GdPtSi (I41md), (110) surface, 4.3 Å film; HISS; calculated electronic band gap: 0.00 eV